With rev-vdW-DF2//r2SCAN+rVV10, we obtain for the reaction [C4H12NSi]* + RuCpEt(CO)2 → [C4H12NSi]Ru(C5H5)Et(CO)* + CO (RuCpEt(CO)2 = dicarbonyl(cyclopentadienyl)(ethyl)ruthenium) at a full inhibitor layer of bis(dimethylamino)dimethylsilane (bound by SiMe2(NMe2)2 + H* → SiC4H12N* + C2H7N; 0.7 per nm²) on methylated a-SiO₂ representing SiOCH, with surface densities of 2.8 nm⁻² for Si-CH₃ and 1.4 nm⁻² for OH (1.45 nm² surface unit cell) (remark: not checked against measurements; from a constrained structure, not a true saddle; one patch of a glass that a learned potential made; the slab may have a lower form) an apparent barrier (transition state vs. separated reactants) of 1.90 eV and an activation barrier relative to the adsorbed state of 2.49 eV.

Calculations on N₂* on Al/Ir-terminated IrAl(110) with detailed balance with unit sticking on r2SCAN+rVV10//rev-vdW-DF2 (remark: the same calculation in rev-vdW-DF2 missed its lab check on binding energies) yield a log10 k_des (s⁻¹) at 200 °C of 8.6, a log10 k_des (s⁻¹) at 300 °C of 9.8 and a log10 k_des (s⁻¹) at 400 °C of 10.5.

With r2SCAN+rVV10, we obtain for a surface Ru atom (bonded to 9 Ru, and to 2 C of the adsorbate; level with the adsorbate-free surface's top heavy atom) beside reacted PhSH (split into C6H5S (on Ru) and H (on Ru)) on bare Ru(0001) (coverage 0.99 per nm²) (remark: other products may be lower) a shortest Ru–Ru bond length of 2.59 Å, a maximum Ru–Ru bond length of 2.76 Å, a shortest surface–adsorbate Ru–C distance of 2.17 Å and a longest Ru–C bond length to the adsorbate of 2.55 Å.

Calculations on an O atom (bonded to 3 Ga; 2.81 Å from the defect) at an O vacancy holding one H (charge +1; as H on metal; the missing O was bonded to 1 In, 1 Ga and 2 Zn; nearest metals Ga at 1.9 Å, Zn at 2.0 Å, In at 2.3 Å, Zn at 2.6 Å and Ga at 3.5 Å) in low-density amorphous structure of InGaZnO₄ at 5.53 grams per cubic centimetre with HSE06 on r2SCAN geometries (remark: such values missed their lab check; a learned potential made the glass) yield a NQCC C_Q for ¹⁷O of 4.97 MHz.

With transition-state theory on optB88-vdW//r2SCAN+rVV10, we obtain for the reaction [C5H7O2]* + RuCp2 → C5H5* + [C5H7O2]Ru(C5H5)* (RuCp2 = bis(cyclopentadienyl)ruthenium) at a full inhibitor layer of acetylacetone (enol) (bound by Hacac → C5H7O2* + ½ H2; 3.4 per nm²), less one molecule per cell, on bare TiN(100) (1.78 nm² cell, gas at 10 Pa) (remark: not checked against measurements; from a constrained structure, not a true saddle; with estimated vibrations) a common logarithm of the forward reaction rate coefficient (per second, from the adsorbed state) at 250 °C of -34.5.

Calculations on an O atom (bonded to 2 In and 1 Ga; 3.78 Å from the defect) at interstitial H (charge +1; as a hydroxyl; nearest metals Zn at 2.5 Å, In at 2.7 Å, In at 2.7 Å, In at 2.7 Å and Zn at 2.9 Å) in amorphous In-Ga-Zn oxide (In:Ga:Zn = 2:1:3) with r²SCAN (remark: not checked against measurements; a learned potential made the glass; includes a lasting rearrangement of the glass; without the cell's charged background, about 0.2 eV higher per unit of positive charge; with the core hole its sign may differ) yield an initial-state O 1s core-level binding energy shift relative to the O average in the defect-free film of 0.05 eV and an initial-state oxygen 1s core-electron binding energy minus that of the same atom without the defect of 0.00 eV.

With optB88-vdW//r2SCAN+rVV10, we obtain for tetrakis(ethylmethylamido)hafnium adsorbed on a full inhibitor layer of butanal (bound by butanal → C4H7O* + ½ H2; 4.0 per nm²) on bare W(110) (1.48 nm² cell) (remark: not checked against measurements) a molecular adsorption energy (negative if bound) of -0.92 eV.

Calculations on an isolated neutral Se–Te atom pair (for the lowest-energy unrestricted determinant found) with scalar-relativistic LDA (remark: unlike r2SCAN's) yield a net number of unpaired electrons at 0.35 Å of 2, a net number of unpaired electrons at 0.4 Å of 2, a net number of unpaired electrons at 0.5 Å of 2 and a net number of unpaired electrons at 0.6 Å of 2.

Calculations on the gas-phase ligand exchange Cu(dmap)2 + AlH3 → CuH(dmap) + AlH2(dmap) (dmap: 1-dimethylamino-2-propoxide) with ωB97M-V//ωB97X-D3(BJ) (remark: not checked against measurements) yield a ΔH_r(T = 298 K) of -92.5 kJ mol⁻¹, a Gibbs free energy of reaction at 100 °C and 1 bar of -108.2 kJ mol⁻¹, a Gibbs free energy of reaction at 200 °C and 1 bar of -113.0 kJ mol⁻¹, a Gibbs free energy of reaction at 300 °C and 1 bar of -117.9 kJ mol⁻¹ and a Gibbs free energy of reaction at 400 °C and 1 bar of -122.8 kJ mol⁻¹.

Calculations on tin replacing copper (SnCu) in Cu₂O (Pn3̄m) with HSE yield an E_ZPL (hole capture, initial charge 0) of 1.28 eV, a Franck–Condon relaxation energy on hole trapping by the 0 charge state of 0.14 eV, a mean phonon energy of the q → q + 1 hole-capture transition with q = 0 of 50 meV, a classical activation energy for non-radiative capture of a hole by the defect with charge 0 of 2.40 eV, a luminescence band maximum for radiative capture of a hole by the defect with charge 0 of 1.15 eV and a luminescence band width at room temperature for capture of a hole by the defect with charge 0 of 0.23 eV.

With LAK on r2SCAN geometries, we obtain for an O vacancy (charge +1; the missing O was bonded to 2 Ga and 1 Zn; nearest metals Ga at 1.9 Å, Ga at 1.9 Å, Zn at 2.6 Å, Ga at 3.1 Å and Ga at 3.3 Å) in amorphous Ga-Zn oxide (Ga:Zn = 5:1) (remark: not checked against measurements; a learned potential made the glass; this form is never the stable one in HSE06) a root-mean-square width of the entire electron spin resonance spectrum arising from indium, gallium and hydrogen hyperfine interactions of 40.5 mT, a root-mean-square width of the entire electron spin resonance spectrum arising from indium, gallium and hydrogen hyperfine interactions (neglecting the nucleus that broadens it most) of 26.8 mT and a fractional spin participation ratio in a supercell of approximately 170 atoms of 0.049.

Calculations on Pt in place of one Cu atom 3.5 Å below the Al-terminated θ-CuAl2(001) surface with rev-vdW-DF2 (remark: this method missed its lab check on pure metals) yield a substitutional formation energy E_form (Pt supplied by solid platinum, Cu removed to solid copper) of -1.82 eV.

Calculations on gaseous MoO2 (name: molybdenum dioxide) with ωB97M-V//ωB97X-D3(BJ) (remark: not checked against measurements) yield an IP_vert of 8.78 eV, a vertical electron affinity (VEA) of 1.80 eV, an adiabatic electron affinity of 2.09 eV and a VDE of the anion of 2.27 eV.

With r²SCAN, we obtain for wurtzite AlN with 16.7% Mg and 16.7% Hf on the cation sublattice ((0001)-oriented film at 0% biaxial strain, single Al₃₂Mg₈Hf₈N₄₈ special quasirandom structure, monodomain) (remark: not checked against measurements) a piezoelectric stress coefficient e33 of 2.28 C/m2, a piezoelectric stress coefficient e31 of -0.65 C/m2, a piezoelectric stress coefficient e15 of -0.27 C/m2 and an e31,f piezoelectric coefficient of a substrate-clamped film of -1.81 C/m2.

With RPBE//r2SCAN+rVV10, we obtain for the surface obtained from bare monoclinic HfO₂(1̄11) by removing 6.9 O per nm² and filling the vacated sites with S (surface unit cell of 1.31 nm²) (remark: a rebuilt layer, which a real surface needn't reach) a change in vacuum level on surface modification, aligned to the potential in the slab interior of 1.01 eV.

With ωB97M-V/SMD//B3LYP-D4, we obtain for the aqueous cleavage of the Al-N bond of Al(OH)2(H2O)-NHAl(OH)2(H2O) (a cluster model of AlN) by F⁻ (3 further explicit waters, etchant at 1 mol/L, a path on which the metal first binds the new group) (remark: this method missed its lab check; includes the metal's uptake of water; the metal may hold too few waters; forms with a further bridge, which can be much lower, were left out) a ΔG_RC relative to isolated reactants (T = 25 °C) of -0.5 kJ mol⁻¹, a Gibbs activation energy ΔG‡ of TS1 measured from the separate reactants (2 H transfers with formation of the Al-F bond, 25 °C) of 28.1 kJ mol⁻¹, a Gibbs energy with respect to the infinitely separated reactants of the intermediate with the bond intact and a new group other than water coordinated to the metal at 25 °C of -34.3 kJ mol⁻¹, a Gibbs free energy of TS2 (Al–N bond cleavage) relative to the separated reactants at 25 °C of 17.2 kJ mol⁻¹ and a relative Gibbs energy of the post-reaction complex (25 °C, separated reactants as zero) of -68.0 kJ mol⁻¹.

With r2SCAN ΔSCF, we obtain for an O atom (bonded to 4 Hf at 2.08 to 2.49 Å; 3.6 Å from the defect's centre; 4.1 Å into the amorphous HfO2 from the electrode's outer plane) at interstitial N (2.1 Å into the amorphous HfO2 from the electrode's outer plane) in a stack of a-HfO₂/a-SiO₂ MIM structure (TiN(001) electrodes, added O dose of 1.7 × 10¹⁴ atoms/cm²) (remark: atoms' shifts narrowly missed their lab check; one small model of the interface; includes a wider rearrangement of the stack; the shift's zero is unsure by a few tenths of an eV) an O 1s XPS peak shift toward higher binding energy relative to the mean line of defect-free a-HfO₂ at 3–5.5 Å from the metal of -0.49 eV.

With ωB97M-V//ωB97X-D3(BJ), we obtain for gaseous GeH2(NHtBu) (name: (tert-butylamido)dihydridogermanium) (remark: not checked against measurements) an adiabatic electron affinity of 1.52 eV.

Calculations on the removal of one surface atom as GeCl(g) on initially bare Ge(100), with buckled dimers (p(2×2)), after adsorbing 1.6 HCl per nm² (1.28 nm² cell) with HSE06//r2SCAN+rVV10 (remark: not checked against measurements; an upper bound) yield a removal energy of the most easily removed site found, with surface species providing any ligands of 4.69 eV.

Calculations on Co(CO)4 adsorbed on Si-terminated CoSi2(111) with rev-vdW-DF2 yield a longest C-O bond length in the adsorbate of 1.28 Å.

Calculations on a vacancy of Al next to a vacancy of N in wurtzite AlN (P63mc) (charge +3, spin 3/2, about Cs symmetry, nucleus: Al with 4 N at 1.87 to 1.88 Å, 1.88 Å from the atom with the most spin, mean of 2 alike) with HSE (remark: a state with opposed spins is lower; the ground state is unsure; the isotropic part lacks core polarization) yield a principal ²⁷Al hyperfine coupling of smallest magnitude of -8.74 MHz, an intermediate-magnitude principal component of A(²⁷Al) of -10.0 MHz and a largest-magnitude principal value of the ²⁷Al hyperfine tensor of -10.3 MHz.

Calculations on Ta(NH₂)F₅* isomerization to Ta(HF)(NH)F₄* on ε-TaN(101̄1) (N termination) with r2SCAN+rVV10//rev-vdW-DF2 (remark: the same calculation in rev-vdW-DF2 missed its lab check; a bond is so stretched that an adsorbate may be little more than its pieces; the barrier may be far too high, as the path may not begin at the reactant's lowest pose; only an estimate, as no saddle converged) yield a forward barrier E_a,fwd, referenced to the adsorbed reactant of 1.44 eV.

Calculations on the aqueous cleavage of the Si-C bond of Si(OH)3-C≡CH (a cluster model of a low-k film, as made or after a plasma) by F⁻ (3 additional explicit water molecules, 1 M etchant, associative mechanism) with DLPNO-CCSD(T)/CBS//B3LYP-D4 plus ωB97M-V/SMD solvation (remark: this method missed its lab check) yield a relative Gibbs energy of the post-reaction complex (25 °C, separated reactants as zero) of -30.8 kJ mol⁻¹.

With LAK + Boltzmann transport with a constant mean free path, we obtain for FeB-type YPt (Pnma) (r2SCAN structure, axes b < c < a) (remark: the same calculation in r2SCAN missed its lab check; a component's sign depends on the scattering that is assumed) an ordinary R_H at 295 K (H ∥ a, low-field limit, negative if electron-like) of 0.273 ×10⁻¹⁰ m³/C, an ordinary low-field Hall coefficient R_H for B ∥ b at 295 K (negative for electrons) of -0.561 ×10⁻¹⁰ m³/C, a low-field ordinary Hall coeff. (295 K, B ∥ c, n-type negative) of 0.785 ×10⁻¹⁰ m³/C and an ordinary Hall effect (OHE) coefficient averaged over orientations at 295 K (weak field, negative for electrons) of 0.166 ×10⁻¹⁰ m³/C.